Calculated properties

crystal & symmetry & theory & result \\
\hline
baddeleyite-type NbON & P21/c & r2SCAN+D4 & density 6.39 g/cm³; energy above the convex hull of competing phases -78 meV/atom \\
Pt3Ga7 & Im-3m & r²SCAN & density 10.47 g/cm³; energy above the convex hull of competing phases 9 meV/atom; E_coh 4.25 eV/atom; electronic DOS g(E_F) 0.23 per eV per atom \\